First-principles data

Task: estimate the r2SCAN meta-GGA result for a Ga atom (bonded to 4 O; 3.01 Å from the defect) at interstitial H (charge -1; as H on metal; nearest metals Zn at 1.7 Å, Zn at 1.8 Å, Ga at 3.0 Å, Ga at 3.0 Å and Zn at 3.2 Å) in am-InGaZnO4 (remark: such values missed their lab check; a learned potential made the glass; usually not the lowest form at this charge).
Answer: NQCC C_Q for Ga-71 -22.9 MHz and η (EFG) 0.78